When the ordered Mg₀.₅Zn₀.₅O(10-10) surface [R-3m, No. 166] (film thickness 5.3 Å) is calculated with PBE+D3(BJ), the conduction band minimum below the vacuum level is 3.79 eV.

When the rutile vanadium dioxide(001) surface [P4₂/mnm, No. 136] (film thickness 7.1 Å) is calculated with optB86b-vdW+U (remark: doubtful), the conduction band minimum below the vacuum level is 5.30 eV.

We ran optB88-vdW on the ordered AlAs₀.₅Sb₀.₅(11-20) surface [R3m, No. 160] (film thickness 8.4 Å) and found that its conduction band minimum below the vacuum level is 4.33 eV.

We ran RPBE on the TaNbAsP(010) surface [Pc, No. 7] (film thickness 9.6 Å) and found that its conduction band minimum below the vacuum level is 3.83 eV.

We ran WC on the (001) surface plane of galena (lead sulfide) (film thickness 18.0 Å) and found that its conduction band minimum below the vacuum level is 3.49 eV. Measurements on PbS (Fm-3m) find an electron affinity of 4.6 eV (300 K).

When a freestanding sheet of germanium selenide is calculated with DFT-PBE, the conduction band minimum below the vacuum level is 3.39 eV.

We ran DFT-PBEsol on the α-alumina(0001) surface [R-3c, No. 167] (film thickness 4.3 Å) and found that its conduction band minimum below the vacuum level is 2.16 eV. In experiments on Al2O3 (amorphous), the electron affinity is 3 eV.

When the KInTe₂(101) surface [I4/mcm, No. 140] (film thickness 11.4 Å) is calculated with RPBE+D3, the conduction band minimum below the vacuum level is 3.38 eV.

We ran DFT-PBE on the KNa₂AuO₂(001) surface [Pnnm, No. 58] (film thickness 4.0 Å) and found that its conduction band minimum below the vacuum level is 0.86 eV.

When a freestanding sheet of BiSbSe₂Te [R3m, No. 160] (2-layer) is calculated with r2SCAN+D3(BJ), the conduction band minimum below the vacuum level is 4.66 eV.

When the PbGeSSe(100) surface [Pmn2₁, No. 31] (film thickness 6.0 Å) is calculated with revPBE (remark: doubtful: the cell's symmetry or starting geometry may have kept it from a lower structure), the conduction band minimum below the vacuum level is 3.76 eV.

When a (001) surface slab of potassium fluoride (around 14 angstroms thick, outermost potassium swapped out for rubidium) is calculated with DFT-PBE, the conduction band minimum below the vacuum level is 0.70 eV.